Computed values

At the r²SCAN level, orthorhombic Sr6Ag2In (#71) shows an E_f of -0.26 eV/atom. At the r2SCAN with spin–orbit coupling level, C32H28Br2N8O2 (P-1) shows a bandgap (r2SCAN, SOC included) of 2.74 eV.